crystal, space group, case, method, atomic volume [Å³/atom]
Cs₃K₂AgSb₂, R3̄m, -2.4% biaxial strain in the (10-10) plane, r2SCAN, 41